| Crystal | Space group | Case | Theory | Remark | Result |
|---|---|---|---|---|---|
| Ba2LaTaO6 | R-3 | Y substituting for Ta, 1 in 4 | DFT-HSE06 | - | computed max. energy gap near E$_{F}$ 3.893 eV; total spin magnetic moment of the cell 2 μ_B; maximum site-projected spin moment 0.285 μ_B |
| scheelite-type LaAsO$_{4}$ | - | P at the As position (P$_\text{As}$), sublattice concentration 1/10 | DFT-r2SCAN | doubtful: the cell isn't fully relaxed | ΔE$_{sub}$ -3.69 eV |
| orthorhombic La$_{2}$CuO$_{4}$ | - | S at the O position (S$_\text{O}$) (6-fold site), sublattice concentration 1/16 | DFT-PBEsol | - | ΔE$_{sub}$ 3.29 eV |
| KHfO$_{3}$ | C2/c | (110)-oriented surface, thickness t = 7.7 Å | SevenNet-l3i5 (machine-learned potential) | - | surface energy per unit area 0.32 J/m^2 |
| Na$_{2}$LiCoH$_{6}$ | P-3m1 | (11-20)-oriented surface, thickness t = 5.0 Å | r²SCAN+rVV10 | - | E$_{vac}$ − E$_{CBM}$ 1.88 eV |
| ScHfCoZn | P4mm | Zr at the Hf position (Zr$_\text{Hf}$), 12.5% Zr-doped | PBEsol+DMFT | - | largest screened d-shell local moment in the paramagnetic phase 0.374 μ_B; largest instantaneous d-shell magnetic moment 1.467 μ_B |
| BaY$_{2}$S$_{3}$ | P-3m1 | Sc at the Y position (Sc$_\text{Y}$), sublattice concentration 1/8 | BEEF-vdW | doubtful: it includes the strain energy of another functional's geometry | ΔE$_{sub}$ 0.56 eV |
| CaAu$_{2}$GaGe | P4/nmm | (100)-oriented surface, thickness t = 4.3 Å | DFT-r2SCAN | - | mean nearest-neighbour distance 2.605 Å; slab thickness between the outermost nuclei 2.677 Å; closest atom–atom distance 2.475 Å |
| AuInBi | R-3m | - | PET-MAD-S 1.6 (machine-learned potential) | without LO-TO splitting | highest-frequency Γ mode without LO–TO splitting 135 cm⁻¹ |
| InBiS2 | - | (100) film, about 12 Å thick (on the ordered crystal's own axes) | DFT-r2SCAN | - | DOS near E$_{F}$ (about ±0.2 eV) 0.097 states/eV per atom |
| Mg2Ni3In3 | P63/mcm | Ge substituting for In, 1 in 12 | DFT-PBEsol | - | ΔE$_{sub}$ -0.25 eV |
| VMnRuZn | F-43m | Pd at the Ru position (Pd$_\text{Ru}$), sublattice concentration 1/8 | DFT-PBEsol | doubtful | ΔE$_{sub}$ -0.35 eV |
| LiTaCoAl | F-43m | neutral Al-site vacancy (V$_\text{Al}$), 32 atoms per supercell, pure elements as reference | DFT-PBEsol | - | E$_{form}$ 4.74 eV |
| ordered Zr$_{2}$CTe$_{0.5}$Se$_{0.5}$ | P-6m2 | (11-20)-oriented surface, thickness t = 6.9 Å | DFT-HSE06 | - | DOS near E$_{F}$ (about ±0.2 eV) 0.397 states/eV per atom |
| Mg$_{4}$W$_{3}$TeO$_{16}$ | C2 | - | PET-OMat-S+D3(BJ) (machine-learned potential) | - | volume per atom 11.2 Å³/atom |
| LaScNi$_{4}$ | F-43m | neutral La-site vacancy (V$_\text{La}$), supercell of 24 atoms | DFT-HSE06 | - | DOS near E$_{F}$ (about ±0.4 eV) 0.566 states/eV per atom |
| antifluorite Mg$_{2}$Ge | Fm-3m | - | DFT-PBEsol | - | computed E$_{gap}$ (HOMO-LUMO) 0.070 eV |
| MgPtPdGe | F-43m | - | DFT-HSE06 | doubtful: it includes the strain energy of another functional's geometry | heat of formation -0.70 eV atom⁻¹ |
| ordered GaP$_{0.6}$Sb$_{0.4}$ | Imm2 | (010)-oriented surface, thickness t = 10.1 Å | r²SCAN+D3(BJ) | - | E$_{vac}$ − E$_{CBM}$ 4.12 eV |
| LaYC$_{4}$ | P4/nmm | - | PET-OMAD-S (machine-learned potential) | - | volume per atom 15.1 Å³/atom |
| SrPd$_{2}$Ga$_{3}$ | P6/mmm | Zr at the Sr position (Zr$_\text{Sr}$), 25% Zr-doped | r²SCAN+SOC | - | DOS near E$_{F}$ (about ±0.4 eV) 0.444 states/eV per atom |
| Ta$_{2}$MoFe | Fm-3m | (110)-oriented surface, thickness t = 8.8 Å | DFT-r2SCAN | - | computed band gap E$_{g}$ 0.00 eV |
| SrRhO$_{4}$ | C2/c | - | MACE-MPA-0 (machine-learned potential) | - | volume per atom 15.4 Å³/atom |
| ordered Mg$_{0.5}$Zn$_{0.5}$S$_{0.75}$Te$_{0.25}$ | Cm | (010)-oriented surface, thickness t = 8.0 Å | HSE12 | - | ionization potential (IP) 6.77 eV |